Simulation summary

With PBEsol+D3(BJ), we obtain for Cs4Na4Tl4Bi3Sb (R3m, No. 160) (remark: doubtful: it includes the strain energy of another functional's geometry) an E_mix (ref. CsNaTlBi and CsNaTlSb, both R3m) of 0.659 meV/atom.